At the r²SCAN+rVV10//rev-vdW-DF2 level, Al(C2H5)3 adsorbed on Al-terminated RuAl(100) precovered with 2.5 Me-amd per nm² (1.61 nm² cell, Me-amd: N,N'-dimethylacetamidinate) (remark: a rough estimate, and no saddle; the path's top lies elsewhere) shows an energy cost of forcing the molecule through the layer, with respect to the gas of 0.25 eV. At the RPBE//rev-vdW-DF2 level, Si2H6* on F-precovered Mo(321), 10.8 F nm⁻² (1.11 nm² of surface per periodic cell) (remark: a rough estimate, and no saddle; the path's top lies elsewhere) shows an energy cost of forcing the molecule through the layer, with respect to the gas of 1.93 eV. At the r²SCAN+rVV10//rev-vdW-DF2 level, TiCl4 adsorbed on Al-terminated Al3Ti(110) precovered with 7.1 CH3 per nm² (1.4 nm² cell) (remark: the layer has a lower arrangement that the search missed; the layer is metastable; a rough estimate, and no saddle) shows an energy cost of forcing the molecule through the layer, with respect to the gas of 0.44 eV. At the r²SCAN+rVV10//rev-vdW-DF2 level, Al(CH3CH(CH2)CH3)3 adsorbed on Al-terminated θ-CuAl2(001) precovered with 7.1 Cl per nm² (1.83 nm² of surface per periodic cell) (remark: a rough estimate, and no saddle; the path's top lies elsewhere) shows an energy cost of forcing the molecule through the layer, with respect to the gas of 0.54 eV. At the RPBE//rev-vdW-DF2 level, CoCp(CO)2 adsorbed on Co/Si-terminated CoSi(100) precovered with 5.1 I per nm² (1.56 nm² cell) (remark: a rough estimate, and no saddle) shows an energy cost of forcing the molecule through the layer, with respect to the gas of 3.05 eV. At the optB88-vdW//rev-vdW-DF2 level, Ta(CH3)3Cl2 on N(CH3)2-covered, Si-terminated TaSi2(10-12) (N(CH3)2 coverage 3.9 nm⁻²) (1.53 nm² of surface per periodic cell) (remark: a rough estimate, and no saddle; the path's top lies elsewhere) shows an energy cost of forcing the molecule through the layer, with respect to the gas of 2.19 eV.